When the (010) facet of GaAl$_{3}$As$_{3}$Sb (space group Cm) (6.1 Å film) is calculated with PBE0@PBE (remark: doubtful: the step to a band edge, which was taken from another method's bands, may not hold here), the theoretical E$_{g}$ (direct) is 1.484 eV.

We ran GGA-PBEsol on the (010) surface of FeCoB2 (space group Pmc21) (3.9 Å film) and found that its surface energy is 3.34 J m-2.

When the (100) facet of VWSi$_{4}$ (space group Cmmm) (11.2 Å film) is calculated with r²SCAN, the density of states within about 0.2 eV of the Fermi energy is 0.594 states/eV per atom.

We ran PET-OMat-S (machine-learned potential) on Fe2GeSi (space group P21) and found that its lowest Γ-point phonon frequency excluding acoustic modes (imaginary reported as negative) is 149.8 cm-1.

We ran GGA-PBEsol on the (10$\bar{1}$1) facet of As$_{3}$P (space group R$\bar{3}$m) (5.4 Å film) and found that its surface energy is 0.30 J m-2.

We ran GGA-PBE on the (001) facet of CdSnO$_{3}$ (cadmium metastannate) (space group C2/m) (21.6 Å film) and found that its average nearest-neighbour interatomic distance is 2.083 Å, its film thickness (nucleus to nucleus) is 20.78 Å and its shortest nearest-neighbor distance is 2.023 Å.

We ran vdW-DF2 on a 2D sheet of HfS$_{3}$ (hafnium trisulfide) and found that its CBM depth below vacuum is 5.02 eV.

When In3Al3P2Sb4 (space group P3m1) is calculated with GGA-PBE (remark: doubtful), the single-crystal elastic constant C44 is 22.82 GPa, the Poisson's ratio (Hill) is 0.324 and the hardness (Vickers, empirical estimate) is 2.903 GPa.

We ran LDA on MgCd$_{4}$STe$_{4}$ (space group Cm) (remark: doubtful: it includes the strain energy of another functional's geometry) and found that its enthalpy of formation is -0.46 eV per atom.

We ran PBEsol+D3(BJ) on the (110) facet of alpha-aluminum (4.3 Å film) (remark: doubtful) and found that its density of states within about 0.2 eV of the Fermi energy is 0.470 states/eV per atom.

We ran GGA-PBE on the (11-20) surface of LuHf2Zr (space group P-6m2) (9.7 Å film) and found that its density of states within about 0.2 eV of the Fermi energy is 1.089 states/eV per atom.

When an In substitutional on Ge (In$_\text{Ge}$) (site 1 of 2) in CdGeAs$_{2}$ (cadmium germanium arsenide) (space group Amm2) (12.5% In) is calculated with GGA-PBE (remark: doubtful: the average over energy may be far from the value at the Fermi level itself, and can even change the other way), the density of states within about 0.4 eV of the Fermi energy is 0.266 states/eV per atom.

We ran HSE06 on InAl2As3 (space group P3m1) (under -1% of biaxial strain in the (0001) plane ({111} on the underlying cubic axes)) and found that its theoretical width of the largest electronic gap close to E$_{F}$ is 1.723 eV and its theoretical HOMO-LUMO gap is 1.723 eV.

When the (100) facet of ordered PdGe$_{0.5}$Si$_{0.5}$ (space group Pmn2$_{1}$) (5.2 Å film) is calculated with revPBE, the density of states within about 0.2 eV of the Fermi energy is 0.388 states/eV per atom.

When the (10-10) surface of RhCo (space group R-3m) (6.1 Å film) is calculated with GGA-PBEsol, the vacuum work function is 4.43 eV.

When a neutral Mo vacancy defect (Vac$_\text{Mo}$) in ordered W$_{0.5}$Mo$_{0.5}$N (space group P3m1) (36-atom cell) is calculated with GGA-PBE, the density of states within about 0.4 eV of the Fermi energy is 0.549 states/eV per atom.

When the (11$\bar{2}$0) facet of ordered Sc$_{0.75}$In$_{0.25}$N (space group R$\bar{3}$m) (8.0 Å film) is calculated with GGA-PBEsol, the ionization potential is 3.76 eV.

We ran GGA-PBEsol on a neutral interstitial H atom (H$_\text{i}$) in HfVN$_{2}$ (space group P$\bar{6}$m2) (32-atom cell, from the pure elements) and found that its energy of formation is 0.46 eV.

We ran GGA-PBEsol on a Zr substitutional on Ge (Zr$_\text{Ge}$) in a sheet of GeSe$_{2}$ (germanium diselenide) (1 in 12) and found that its lattice constant a is 3.579 Å, its thickness between the outermost atoms is 3.284 Å, its ⟨d$_{NN}$⟩ (dopant site, 6-fold coordination) is 2.677 Å and its relative change in area per atom is 0.512 %.

We ran GGA-PBEsol on a (110) thin film of MnCo$_{2}$Si (about 8 Å thick, with Rh for the outermost Co) and found that its density of states within about 0.2 eV of the Fermi energy is 0.547 states/eV per atom, its near-E$_{F}$ spin polarization is 10.58 % and its largest atomic spin magnetic moment is 3.483 μ_B.

We ran SevenNet-l3i5 (machine-learned potential) on PtNiSn2 (space group Pnnm) and found that its incompressibility is 118 GPa.

We ran GGA-PBE on body-centered cubic niobium and found that its density of states within about 0.4 eV of the Fermi energy is 1.341 states/eV per atom.

When WMoSe4 (space group Pmma) is calculated with rVV10, the enthalpy of formation is -0.52 eV per atom.

We ran GGA-PBE on a (100) film of CoGe (about 11 Å thick) and found that its density of states within about 0.2 eV of the Fermi energy is 0.733 states/eV per atom.

Experiment gives bulk Al2O3 (α, R-3c) a band gap of 8.7 eV (single crystal). We ran PBE+D3(BJ) on the (100) facet of theta-alumina (17.0 Å film) and found that its theoretical E$_{g}$ (direct) is 4.750 eV.

When the (11$\bar{2}$0) facet of ordered InAs$_{0.5}$P$_{0.5}$ (space group P3m1) (6.3 Å film) is calculated with BLYP (remark: doubtful: it includes the strain energy of another functional's geometry), the surface energy is 0.34 J m-2.

We ran GGA-PBEsol on ordered Hf$_{0.75}$Zr$_{0.25}$O$_{2}$ (space group P1) and found that its harmonic mean of the directional hole effective masses is 1.946 m_0, its G$_{H}$ is 111.3 GPa, its Young's modulus (Voigt–Reuss–Hill average) is 285.4 GPa, its highest zone-center phonon frequency of the computed cell is 722.6 cm-1, its E$_{mix}$ (ref. ZrO$_{2}$ and HfO$_{2}$, both Pca21) is 0.178 meV per atom and its Poisson's ratio (Hill) is 0.282.

We ran GGA-PBEsol on the (010) facet of sinoite (disilicon dinitride oxide) (8.3 Å film) (remark: doubtful: it includes the strain energy of another functional's geometry) and found that its surface energy is 2.14 J m-2.

When the (100) facet of TiNbO$_{4}$ (space group Imm2) (7.8 Å film) is calculated with LDA, the vacuum work function is 3.71 eV.

When the (100) surface of CaBeZnGe2 (space group P4/nmm) (8.1 Å film) is calculated with GGA-PBE, the density of states within about 0.2 eV of the Fermi energy is 0.256 states/eV per atom.

When a 2D sheet of BiSbBr$_{6}$ (space group R3) (2 layers) is calculated with PBE+D3(BJ), the cleaving energy is 0.19 J m-2.

We ran PET-MAD-S 1.6 (machine-learned potential) on neutral Si on the Pt site (Si$_\text{Pt}$) (4-fold site) in Pt$_{2}$Si (diplatinum silicide) (space group P31m) (27-atom cell, Pt-rich) and found that its energy of formation is 3.55 eV.